Calculated properties

Calculations on a surface Cu atom (bonded to 2 O; 0.7 Å below the surface's top heavy atom; one of 12 alike) of clean Cu2O(111) with r²SCAN ΔSCF on r²SCAN+rVV10 geometries (remark: its lab check passed, but had no case like this; another termination may be more stable; the surface is metastable, as it has a lower form; less sure for a transition metal in a compound) yield an initial-state part of the Cu 2p3/2 shift (relative to the substrate's own line) of 0.26 eV.